First-principles data

| Compound | Case | Functional | Remark | Quadrupole coupling C_Q of ⁶⁷Zn [MHz] |
|---|---|---|---|---|
| amorphous InGaZnO4 (cooled at 270 K/ps) | Zn atom (bonded to 3 O and 1 H; to 4 O without the defect; 1.79 Å from the defect) at an O vacancy holding one H (charge +1; as H on metal; the missing O was bonded to 1 In, 1 Ga and 2 Zn; nearest metals Ga at 1.9 Å, In at 2.2 Å, Zn at 2.3 Å, Zn at 2.5 Å and Zn at 3.6 Å) | HSE06 on r2SCAN geometries | such values missed their lab check; a learned potential made the glass; includes a lasting rearrangement of the glass | -33.2 |